{"compound": "gaseous RuOCl⁻", "system": "quintet, anion of: chlorooxoruthenium", "method": "r²SCAN-D4//ωB97X-D3(BJ)", "remark": "the singlet is spin-contaminated, so the true gap may differ much", "electronic energy of the singlet relative to the quintet [eV]": 0.43}
{"compound": "m-phase ZrO2 (P21/c) with a silicon content of 6.25% of all cations", "system": "epitaxially strained to the (001) plane of the polar phase at -3% biaxial strain, in its own lowest-energy orientation, single Zr30Si2O64 SQS", "method": "PBEsol", "remark": "not checked against measurements", "mean static permittivity (at fixed strain)": 20.1, "static permittivity normal to the film (at fixed strain, with its long axis along the film's normal and its twofold axis in the film's plane)": 16.9, "mean optical permittivity": 5.25, "lowest principal static permittivity (at fixed strain)": 16.8, "middle principal static permittivity (at fixed strain)": 21.0, "highest principal static permittivity (at fixed strain)": 22.4}
{"compound": "dissociation of adsorbed SiN into adsorbed N and adsorbed Si on the Si-terminated NiSi2(111) surface", "method": "harmonic transition-state theory on r²SCAN+rVV10//rev-vdW-DF2", "remark": "the same calculation in rev-vdW-DF2 missed its lab check on barriers; the surface itself rearranges", "log10 of the forward rate constant in s⁻¹ (200 °C)": -1.3, "log10 of the forward rate constant in s⁻¹ (300 °C)": 1.1, "log10 of the forward rate constant in s⁻¹ (400 °C)": 2.8, "log10 of the backward rate constant in s⁻¹ (300 °C, per site at unit coverages)": 10.2}
{"compound": "amorphous gallium-zinc oxide (5:1 Ga:Zn)", "system": "Ga atom (neighbours O at 1.88, 1.88, 1.92, 1.93 and 2.14 Å; nearest metal Ga at 2.85 Å; 4.86 Å from the defect) at an O vacancy (charge +1; the missing O was bonded to 3 Ga; nearest metals Ga at 1.6 Å, Ga at 2.3 Å, Ga at 2.5 Å, Ga at 2.9 Å and Ga at 3.3 Å)", "method": "LAK on r²SCAN geometries", "remark": "a learned potential made the glass; it may ionize in a larger cell; this form is never the stable one in HSE06", "net s spin on the atom (in its PAW sphere) [electrons]": 0.003, "net p spin on the atom (in its PAW sphere) [electrons]": 0.001, "net d spin on the atom (in its PAW sphere) [electrons]": 0.001}
{"compound": "the gas-phase dissociation ScCl3(C2H4) → ScCl2(C2H4) + Cl", "method": "PBE0-D3(BJ)//ωB97X-D3(BJ)", "remark": "not checked against measurements", "bond dissociation energy at 0 K [eV]": 4.37}
{"compound": "SiF4(ads) on Mo3Si(110) with Si termination", "method": "rev-vdW-DF2", "remark": "this method missed its lab check", "adsorption energy (negative if bound) [eV]": -0.21, "formation energy (against HF(g), SiH4(g) and H2(g)) [eV]": -5.36}
{"compound": "amorphous indium-zinc oxide (1:5 In:Zn)", "system": "O atom (bonded to 5 Zn; 2.92 Å from the defect) at interstitial H (charge -1; as H on metal; nearest metals Zn at 1.6 Å, In at 2.1 Å, Zn at 2.6 Å, Zn at 3.2 Å and Zn at 3.2 Å)", "method": "HSE06 on r²SCAN geometries", "remark": "such values missed their lab check; a learned potential made the glass; usually not the lowest form at this charge", "quadrupole coupling C_Q of ¹⁷O [MHz]": 1.22}
{"compound": "amorphous indium-zinc oxide (1:1 In:Zn)", "system": "O atom (bonded to 4 In; 3.55 Å from the defect) at interstitial H (charge +1; as a hydroxyl; nearest metals In at 2.5 Å, In at 2.6 Å, In at 2.9 Å, In at 3.2 Å and Zn at 3.2 Å)", "method": "r2SCAN", "remark": "not checked against measurements; a learned potential made the glass; includes a lasting rearrangement of the glass; without the cell's charged background, about 0.2 eV higher per unit of positive charge; with the core hole its sign may differ", "initial-state O 1s binding-energy shift (relative to its element's mean in the defect-free film) [eV]": -0.10, "initial-state O 1s binding-energy shift (relative to the same atom without the defect) [eV]": -0.09}
{"compound": "gas-phase reaction AsEt3 + H2O → AsEt2(OH) + C2H6", "method": "r²SCAN-D4//PBE0-D3(BJ)", "remark": "not checked against measurements; the barrier from the reactants' complex may be much higher", "activation enthalpy at 298 K (one step, from separated reactants) [kJ/mol]": 234.3}
{"compound": "F-43m phase of SiGe with B-for-Si substitution at 6.25% of the Si positions (doping level 1.5×10²¹ cm⁻³)", "system": "ordered alloy, periodically repeated neutral dopants, lattice constants fixed at the undoped r2SCAN values, no SOC", "method": "HSE06 on r²SCAN geometries", "remark": "this method missed its lab check", "calculated change in the band gap on doping (between the host-like band edges) [eV]": -0.055}
{"compound": "interstitial O at the asymmetric 86° grain boundary (8 -9 1 5)/(4 -3 -1 -15) in hcp Ru", "system": "site ranked 1 of 143 from the most stable by a learned potential, 0.97 solute atoms per nm²", "method": "r2SCAN", "remark": "not checked against measurements", "segregation energy from its most stable site in bulk Ru (negative if bound) [eV]": -2.10}
{"compound": "AlB2-type zirconium boride", "method": "rev-vdW-DF2", "shortest B-B distance [Å]": 1.826, "shortest B-Zr distance [Å]": 2.543, "shortest Zr-Zr distance [Å]": 3.164}